Calculated properties

ordered ZrSe1.5Te0.5 (Cm), 2D form, 2-layer | DFT (LDA) | DOS near EF (about ±0.2 eV) 0.140 states/eV per atom
Y3Al (Pm-3m) | DFT-PBEsol | DOS near EF (about ±0.2 eV) 1.193 states/eV per atom | Fermi-surface average of vF 3.031 10⁵ m/s
TiNbRu2 (P4/mmm), (110) face, 10.8 Å slab | r2SCAN+D3(BJ)-ATM+SOC (remark: doubtful) | DOS near EF (about ±0.2 eV) 0.655 states/eV per atom
UBN (Cmcm) | DFT-HSE06 | DOS near EF (about ±0.2 eV) 0.523 states/eV per atom
HfFeGe (P4/nmm) | r2SCAN+rVV10 | DOS near EF (about ±0.2 eV) 0.508 states/eV per atom
Fe2PtPdNi2 (P4/mmm), (101) face, 7.7 Å slab | HSE12s (remark: doubtful: the run may have ended in a false, metastable or unconverged electronic or spin state) | DOS near EF (about ±0.2 eV) 0.324 states/eV per atom | degree of spin polarisation around EF -21.53 % | largest local spin magnetic moment μ_spin 3.528 Bohr magnetons
InSn5 (Cmmm) | DFT-PBEsol (remark: doubtful: it relaxed to a cell whose proportions differ from the given one's by over 8%) | DOS near EF (about ±0.2 eV) 0.485 states/eV per atom
Mg2Au3Ag4 (C2/m), (001) face, 8.1 Å slab | DFT (LDA) | DOS near EF (about ±0.2 eV) 0.324 states/eV per atom
Ru2CoNiGe4 (Cm), (010) face, 3.7 Å slab | DFT-r2SCAN | DOS near EF (about ±0.2 eV) 0.975 states/eV per atom
Co2Ge (dicobalt germanide) (P4/nmm), (001) face, 11.7 Å slab | DFT-PBEsol | DOS near EF (about ±0.2 eV) 1.092 states/eV per atom | degree of spin polarisation around EF -65.89 % | largest local spin magnetic moment μ_spin 1.233 Bohr magnetons
SrMg2Sn2 (P4/nmm), (100) face, 4.7 Å slab | DFT-PBEsol (remark: doubtful) | DOS near EF (about ±0.2 eV) 0.368 states/eV per atom
Ti4AuC2As (P-6m2), (11-20) surface, 6.2 Å film | DFT-PBEsol | DOS near EF (about ±0.2 eV) 0.653 states/eV per atom